crystal & case & method & remark & result \\
\hline
amorphous SiO$_2$ film surface with an areal OH density of 4.1/nm² & reaction [C4H10O2Si]H* + RuO4 → [C4H10O2Si]ORuO2(OH)* at a full inhibitor layer of butyltrihydroxysilane (bound by Si(nBu)(OH)3 + H* → SiC4H11O2* + H2O; 2.8 per nm²), less one molecule per cell,, 1.45 nm² supercell & rev-vdW-DF2//r2SCAN+rVV10 & not checked against measurements; an unconfirmed saddle; one patch of a glass that a learned potential made; the slab has a lower form & transition-state energy relative to the separated reactants 0.60 eV; ΔE‡ (from the adsorbed state) 1.12 eV \\
amorphous Al2O3 with 7.2 OH per nm² & reaction O-H* + MoO2Cl2 → O-MoO2Cl* + HCl at a full inhibitor layer of butanoic acid (bound by nPrCOOH + OH* → C4H7O2* + H2O; 4.5 per nm²), 1.11 nm² cell & HSE06-D3(BJ)//r2SCAN+rVV10 & not checked against measurements; from a constrained structure, not a true saddle; one patch of a glass that a learned potential made; the constraint may raise the top; the slab has a lower form; the true top may be higher & transition-state energy relative to the separated reactants 1.86 eV; ΔE‡ (from the adsorbed state) 2.41 eV \\
hydrogenated amorphous silicon carbonitride (SiCN:H) with 39% H (modelled as Si36N22C28H54) & reaction Si-CH3 + CH3OH → Si-OCH3 + CH4 of one molecule with one Si-CH3 bond, at one 1.86 Å bond picked as typical, with the attacked Si bonded to 3 N and 1 C, and the leaving C to 3 H and 1 Si at angles of 109°, 112° and 113° to the bond & r2SCAN+rVV10 & barely checked against measurements; the glass is a bond-switching model; probably about 0.2 eV too low, to judge by coupled cluster on molecules & TS energy (relative to the isolated molecule and bare glass) 1.72 eV; transition-state energy above the molecule's lowest state beside the bond 2.32 eV \\
OH-terminated a-WO$_3$ (4.1 OH/nm²) as a model for tungsten native oxide & reaction O-H* + Ru(PhEt)(Et-chd) → O-Ru(PhEt)(Et-chd·H)* (Ru(PhEt)(Et-chd) = (1-ethyl-1,4-cyclohexadiene)(ethylbenzene)ruthenium), 1.46 nm² supercell & optB88-vdW//r2SCAN+rVV10 & r2SCAN+rVV10 missed its lab check on barriers; a higher saddle may lie on the way; a lower path may exist; one patch of a glass that a learned potential made & transition-state energy relative to the separated reactants -0.19 eV \\
a-HfSiO$_4$ & reaction Si-O + H2O → Si-OH + H-O of one molecule with one Si-O bond, attack on Si with 4 O ligands, at one bond of length 1.65 Å selected for a low TS, leaving O attached to 1 Si and 2 Hf at 102° and 127° relative to the bond & PBE0-D3(BJ) on r2SCAN+rVV10 geometries & barely checked against measurements; a learned potential made the glass; other bonds change too; probably about 0.2 eV too low, to judge by coupled cluster on molecules; the search is unsure in glasses with a metal; the highest of 2 saddles; the attacked bond doesn't fully break; a higher saddle may lie on the way & TS energy (relative to the isolated molecule and bare glass) -0.24 eV \\
clean (0001) facet of Co & reaction [C4H9S]* + HfCl4 → Cl* + [C4H9S]HfCl3 at a full inhibitor layer of butanethiol (bound by BuSH → C4H9S* + ½ H2; 6.1 per nm²), 1.47 nm² supercell & rev-vdW-DF2//r2SCAN+rVV10 & not checked against measurements; a higher saddle may lie on the way; an inhibitor lifts off the surface, over an unknown barrier; an unconfirmed saddle & transition-state energy relative to the separated reactants 1.78 eV; ΔE‡ (from the adsorbed state) 2.03 eV \\
amorphous HfO2 with 6.7 OH per nm² & reaction [C2F3O2]* + HfCl4 → Cl* + [C2F3O2]HfCl3* at a full inhibitor layer of CF3COOH (bound by CF3COOH + OH* → C2O2F3* + H2O; 4.2 per nm²), less one molecule per cell,, 1.19 nm² cell & optB88-vdW//r2SCAN+rVV10 & not checked against measurements; an unconfirmed saddle; one patch of a glass that a learned potential made & transition-state energy relative to the separated reactants -0.11 eV; ΔE‡ (from the adsorbed state) 0.71 eV \\
clean (111) facet of Cu & reaction MoCl5 → MoCl4* + Cl* at a full inhibitor layer of butylphosphonic acid (bound by BuPO3H2 → PC4H10O3* + ½ H2; 5.4 per nm²), less one molecule per cell,, 1.48 nm² supercell & optB88-vdW//r2SCAN+rVV10 & not checked against measurements; from a constrained structure, not a true saddle; the inhibitors move aside, over an unknown barrier; the reference layer relaxed to a lower form; the top may be a constrained point on the way into the layer & transition-state energy relative to the separated reactants 0.15 eV; E$_{TS}$(inhibited) − E$_{TS}$(uninhibited), each at its best site 2.59 eV \\